Formula	Symmetry	System	Method	Result
TaNbN2	P-6m2, no. 187	-	r2SCAN	density 11.58 g/cm³; energy above competing phases 16 meV/atom; cohesive energy 7.33 eV/atom; states at Fermi level 0.04 per eV per atom
TlCu18In9Ga8O36	P-3m1	-	r2SCAN	density 6.49 g/cm³; energy above competing phases 70 meV/atom; cohesive energy 4.36 eV/atom
SrRu2As2	I4/mmm, no. 139	-	r2SCAN	density 7.34 g/cm³; cohesive energy 4.79 eV/atom; states at Fermi level 0.325 per eV per atom
Cd2SnGeN4(100) slab	I-4, no. 82	-	r2SCAN	surface energy 2.08 J/m²
Hf2TaW3(01-15) slab	R-3m, no. 166	-	r2SCAN	surface energy 2.95 J/m²
TaHO2	R3m	-	r2SCAN+rVV10	barrier to sliding 2.27 meV/Å²; barrier to sliding, at the harder gap if there are two 2.27 meV/Å²
TaW3	Pm-3n, no. 223	-	r2SCAN	volume 16.7 Å³ per atom
Mg3Pd6Ga2Bi	I4/mmm	-	r2SCAN	density 8.83 g/cm³; cohesive energy 3.75 eV/atom; states at Fermi level 0.419 per eV per atom
Li2AgAlAs2	I-42d, no. 122	-	r2SCAN+rVV10	bulk modulus 63 GPa
Hf5O9F2	P21	(001) surface	r2SCAN	surface energy 0.20 J/m²
Cs2Cd3S4	Ibam, no. 72	-	an optimally tuned hybrid with spin-orbit coupling	calculated band gap 3.64 eV
LiBa2CaLaSi2N6	Cc, no. 9	-	r2SCANh	calculated band gap 3.07 eV
Ba3AgCrN3	P63/m	-	r2SCAN	energy of formation -0.79 eV per atom
LiCu3N	Pm-3m, no. 221	-	r2SCAN	calculated band gap 0.00 eV
KGdRu3GeSi2	P4/nmm, no. 129	-	r2SCAN	calculated band gap 0.00 eV
Al3BO6	Pnma	-	HSE06	calculated band gap 7.63 eV
Li4MgCd2ZnTe4Br4	Pmc21	-	r2SCAN	volume 29.7 Å³ per atom
Sc2Ta2Ni2Pt3	I4/mmm	-	r2SCAN	shear modulus 47 GPa; Young's modulus 130 GPa
K2Pb2Si2O7	P-3m1, no. 164	-	r2SCAN	shear modulus 29 GPa; Young's modulus 73 GPa
Pt2BiSb(001) slab	Pmmn, no. 59	sites: 1	RPA, on RPBE's structures	adsorption energy of H in the RPA -0.12 eV
Ni7Pt2B8	C2/m	-	r2SCAN	volume 8.8 Å³ per atom
MgThN2	R-3m, no. 166	-	r2SCAN+rVV10	bulk modulus 135 GPa
Ge11Si5O32	P-4, no. 81	-	r2SCAN	electrons' distance to the next band at their edge 1.47 eV; holes' least distance to the next band, among the states near their edge 0.00 eV; hole mass in the lightest direction 13.92 mₑ; hole mass in the heaviest direction 17.18 mₑ; distance from the holes' edge to the other spin's 0.00 eV; holes' distance to the next band at their edge 0.03 eV
BeZnP4	P2_1/c, no. 14	-	r2SCAN	shear modulus 58 GPa; Young's modulus 141 GPa